{"formula": "Na2ZnRhF7", "sg": "Imma", "xc": "HSE06", "calculated band gap [eV]": 4.40}
{"formula": "Mg3Al11", "sg": "Immm", "xc": "r²SCAN", "calculated band gap [eV]": 0.00}
{"formula": "Na5PaO5", "sg": "C2/m", "xc": "HSE06", "calculated band gap [eV]": 4.02}
{"formula": "Sr2OTe", "sg": "P4/nmm", "xc": "HSE06", "calculated band gap [eV]": 2.80}